crystal, space group, functional, result
FePt₂Zn, #47, r2SCAN, μ_0M_s 0.79 T; DOS spin polarization at E_F -45 %
KTlRuO₄, #2, r²SCAN+rVV10 shifted to the HSE06 gap, refractive index in the long-wavelength limit 2.31; ion-clamped dielectric constant 5.34; refractive index at 589 nm 2.61; long-wavelength birefringence 0.185; birefringence Δn at 589 nm 0.370; direct absorption edge (α = 1 μm⁻¹) 2.30 eV
orthorhombic silicon disulfide, #72, r²SCAN+rVV10, first-neighbor distance r(Si–S) 2.13 angstrom
CdMnInCl₅, #15, HSE06, magnitude of the largest Mn magnetic moment within atomic spheres 4.35 μ_B